Computed values

Task: estimate the DFT-PBEsol result for BaC2N2S2 in C2/c.
Answer: mean interatomic distance between barium and its 4 nearest neighbouring atoms 2.792 angstrom